{"formula": "W3B2C2", "sg": "P-6m2", "xc": "DFT (r2SCAN)", "bulk elastic modulus [GPa]": 378}